compound & symmetry & system & theory & remark & magnetic moment per atom [Bohr magnetons per atom] \\
\hline
BaMoPO₆ & #163 & - & PBEsol & - & 0.11 \\
CsUTiTe5 & Pmma & - & PBEsol+SOC & - & 0.19 \\
SnAlFe & I4mm, #107 & - & PBEsol & - & 0.33 \\
CrCu$_{2}$Cs$_{2}$Te$_{4}$ & C2/m, #12 & - & LDA & - & 0.31 \\
W$_{3}$VS$_{3}$Se$_{5}$ & P3m1, #156 & - & rev-vdW-DF2 & - & 0.06 \\
VOF$_{2}$ & Imm2, #44 & parallel spin alignment & MVS & - & 0.25 \\
Co$_{6}$FeW & I4/mmm, #139 & using the WFeIr$_{6}$ cell parameters & HSE06 & doubtful: the cell isn't fully relaxed & 1.70 \\
NiSr$_{3}$N$_{2}$O & P4/mmm, #123 & (001) in-plane biaxial strain of +1.5% & HSE06 & - & 0.00 \\
Ir$_{2}$UGe$_{2}$ & I4/mmm, #139 & (001) in-plane biaxial strain of +2% & PBEsol+SOC & not the ground state; doubtful & 0.32 \\
B20 CrGe & P2$_{1}$3, #198 & - & r2SCAN & - & 0.98 \\
Cu$_{2}$Ag$_{2}$O$_{3}$ & I4$_{1}$/amd, #141 & pressure: 9 GPa & r2SCAN & doubtful & 0.28 \\
EuSrTi2O6 & I-42m & - & PBEsol+SOC & - & 0.67 \\